Simulation summary

HSE06 on r2SCAN+rVV10 geometries run on Al0.75Sc0.25N in the flat-layer P6_3/mmc-type hexagonal structure (planarity imposed), 8.33% of cation sites occupied by La, epitaxially strained to the (0001) plane of the wurtzite phase at 0% biaxial strain, single Al32Sc12La4N48 SQS (remark: this method missed its lab check) finished: calculated electronic band gap (counting any defect levels) = 2.5 eV
harmonic transition-state theory on r2SCAN+rVV10//rev-vdW-DF2 run on *CCHCHCHCCHO + *O → *CCCHCHCCHO + *OH on Mo(111) (remark: the same calculation in rev-vdW-DF2 missed its lab check on barriers) finished: common logarithm of the rate constant of the forward reaction in s⁻¹ per site, at 200 °C and unit coverages = 2.2, common logarithm of the rate constant of the forward reaction in s⁻¹ per site, at 300 °C and unit coverages = 4.0, common logarithm of the rate constant of the forward reaction in s⁻¹ per site, at 400 °C and unit coverages = 5.4, log10 of the backward rate constant in site⁻¹ s⁻¹ at 300 °C and unit coverages = 2.9
ωB97M-V//ωB97X-D3(BJ) run on gas-phase ligand exchange Pt(MeCp)(CH3)3 + AlH3 → PtH(CH3)3 + AlH2(MeCp) (remark: not checked against measurements; a species has a lower, rearranged form) finished: H(products) − H(reactants) at 298 K = 87.7 kJ/mol, reaction Gibbs energy ΔrG at 100 °C and 1 bar = 69.5 kJ/mol, reaction Gibbs energy ΔrG at 200 °C and 1 bar = 64.4 kJ/mol, reaction Gibbs energy ΔrG at 300 °C and 1 bar = 59.2 kJ/mol, reaction Gibbs energy ΔrG at 400 °C and 1 bar = 54.0 kJ/mol
PBE0-D3(BJ) run on gaseous Ir(EtCp)(CO)2 finished: minimum Ir–C distance between the central atom and the ligands = 1.841 Å, maximum Ir-C bond length (center to ligand) = 2.301 Å, q(Ir) from IAO population analysis, central atom = 0.62 e, net Bader charge on the Ir center = 0.54 e
DFT (r2SCAN) run on amorphous In-Ga-Zn-O (In:Ga:Zn = 3:1:2), Zn atom (bonded to 4 O; 3.41 Å from the defect) at an O vacancy holding two H (charge +2; as one H on metal and a hydroxyl; the missing O was bonded to 2 In and 1 Ga; nearest metals In at 2.1 Å, In at 2.4 Å, Ga at 2.4 Å, Ga at 3.2 Å and Zn at 3.5 Å) (remark: not checked against measurements; a learned potential made the glass; without the cell's charged background, about 0.2 eV higher per unit of positive charge; with the core hole its sign may differ) finished: ΔEB(Zn 1s, initial state) with respect to the pristine-film Zn average = -0.15 eV, Zn 1s binding energy shift in the initial-state approximation, relative to the same atom without the defect = -0.09 eV
RPBE on r2SCAN+rVV10 geometries run on one Sr atom on free-standing monolayer 1T-SnS2 with two S vacancies, one in each face and as close as they can be (remark: not checked against measurements; may not be converged; a trap on the path costs more to leave) finished: ΔE‡ for passage through the sheet, relative to the landing site = 1.73 eV
r2SCAN with spin–orbit coupling run on LuNi4P2 (space group P42/mnm), relaxed using the r2SCAN functional finished: Sharvin conductance per unit area through the (001) plane = 0.516 ×10¹⁵ S/m², Sharvin conductance per unit area through the (100) plane = 0.370 ×10¹⁵ S/m², Sharvin conductance per unit area through the (110) plane = 0.388 ×10¹⁵ S/m², Sharvin conductance per unit area through the (101) plane = 0.497 ×10¹⁵ S/m², Sharvin conductance per unit area through the (111) plane = 0.480 ×10¹⁵ S/m²
hybrid DFT (HSE06) run on diamond cubic Si (space group Fd-3m), Ge on Si's site next to N on Si's site, charge 0, spin 1/2, about C3v symmetry, nucleus: Si with 3 Si at 2.34 to 2.35 Å and 1 Ge at 2.37 Å, 2.37 Å from the atom with the most spin, mean of 3 alike (remark: sensitive to the k-mesh; the isotropic part lacks core polarization) finished: eigenvalue of A(²⁹Si) closest to zero = 0.64 MHz, ²⁹Si hyperfine parameter A2 (principal values ordered by magnitude) = 7.56 MHz, ²⁹Si principal hyperfine coupling constant of largest magnitude = 9.19 MHz
rev-vdW-DF2 run on atomic P on the Si-terminated MnP-type RhSi(011) surface, axes b < a < c, 1.3 P atoms/nm², most stable site finished: maximum host-atom displacement = 0.20 Å, energy penalty for host lattice deformation = 0.19 eV
LAK on r2SCAN geometries run on a-Ga2O3, O atom (bonded to 3 Ga; 3.12 Å from the defect) at an O vacancy holding one H (charge +1; as H on metal; the missing O was bonded to 4 Ga; nearest metals Ga at 1.8 Å, Ga at 2.1 Å, Ga at 2.2 Å, Ga at 2.3 Å and Ga at 3.4 Å) (remark: such values missed their lab check; a learned potential made the glass) finished: ¹⁷O quadrupolar coupling constant C_Q = 4.72 MHz
LAK on r2SCAN geometries run on low-density amorphous InGaZnO4 (5.53 g/cm³), nearest metal to an H on metal at an O vacancy holding two H (charge 0) (remark: such values missed their lab check, which had only other elements; a learned potential made the glass; some sites aren't minima in HSE06) finished: average magnitude of C_Q = e²qQ/h for ¹¹⁵In over 6 sites where the species is In = 382 MHz, ¹¹⁵In C_Q magnitude (min. of 6 In sites) = 107 MHz, max abs(C_Q) for ¹¹⁵In over 6 sites where that atom is In = 603 MHz, 1σ dispersion in the magnitude of C_Q (e²qQ/h) for ¹¹⁵In over 6 indium sites = 202 MHz
ωB97M-V//ωB97X-D3(BJ) run on gas-phase ion-pair dissociation e⁻ + POCl3 → POCl2⁺ + Cl⁻ + e⁻ (remark: not checked against measurements) finished: thermochemical reaction threshold ΔE(0 K) = 8.95 eV
DFT (LDA) run on wz-GaN:Ca,Si with 8.33% Ca and 8.33% Si as percentages of all cation sites, single-domain, fully relaxed Ga40Ca4Si4N48 supercell, one special quasi-random structure (remark: not checked against measurements) finished: elastic stiffness constant C11 = 322 GPa, elastic stiffness constant C12 = 130 GPa, elastic stiffness constant C13 = 108 GPa, elastic stiffness constant C33 = 346 GPa, elastic stiffness constant C44 = 83 GPa
B2GP-PLYP-D3(BJ)//ωB97X-D3(BJ) run on gas-phase dissociative ionization e⁻ + RhCp(CO)(CNMe) → RhCp(CNMe) + CO⁺ + 2 e⁻, CNMe: methyl isocyanide (remark: not checked against measurements; a ground state's spin is unsure) finished: thermochemical reaction threshold ΔE(0 K) = 16.86 eV
rev-vdW-DF2 run on adsorbed RhO(CH2CHCH2) on Rh(111) finished: q_ads (Bader) = -0.42 e, work-function difference between the surface with and without the adsorbate, one adsorbate per 1.01 nm² = -0.67 eV, maximum harmonic vibrational wavenumber of the adsorbate = 3107 cm⁻¹
PBE0-D3(BJ) run on gaseous Bi(OMe)3 finished: distance from the central Bi to the ligand O atom = 2.053 Å, partial charge on the central Bi from IAO population analysis = 1.48 e, q_Bader(Bi), central atom = 1.81 e